Computed values

According to HSEsol, a sheet of GeSe (+1.5% biaxial strain in its plane) has an ionization potential of 5.36 eV.